Task: estimate the r2SCAN molecular dynamics result for the recoil ejection of HfCl from the surface of aminated monoclinic HfO2(001), with 3.8 bridging NH2 and 3.8 bridging OH per nm², then modified (NH2 replaced by Cl: 3.8 per nm²) (kick along the outward normal to the group HfCl as a whole with ligands that it shared with its neighbours, which has 5 Hf-O and 1 Cl-Hf bonds to the surface and whose Hf lies 2.26 Å below the highest atom, 1.06 nm² cell at 0 K, one trajectory after a recoil of 14.53 eV, the departing fragment being the kicked atoms with any ligands that hung on them, less any that have broken away) (remark: may be off, as the trajectory didn't conserve energy well).
Answer: fragment rise at 14.8 fs 0.52 Å, fragment rise at 31.3 fs 1.04 Å, fragment rise at 49.3 fs 1.53 Å, fragment rise at 71.8 fs 2.03 Å, fragment rise at 98.8 fs 2.51 Å and fragment rise at 132.25 fs 3.01 Å

Task: estimate the r2SCAN molecular dynamics result for the recoil ejection of Ge from the surface of initially bare Ge(100), with buckled dimers (p(2×2)), then modified (added O: 3.1 per nm²) (kick along the outward normal to the Ge atom, which has 1 Ge-Ge and 3 Ge-O bonds to the surface and is outermost, 1.28 nm² cell at 0 K, one trajectory after a recoil of 4.322 eV, the departing fragment being the kicked atoms with any ligands that hung on them, less any that have broken away) (remark: may be off, as the trajectory didn't conserve energy well).
Answer: fragment rise at 16.39 fs 0.53 Å, fragment rise at 34.39 fs 1.00 Å, fragment rise at 58.39 fs 1.52 Å, fragment rise at 88.39 fs 2.03 Å, fragment rise at 124.39 fs 2.52 Å and fragment rise at 169.39 fs 3.00 Å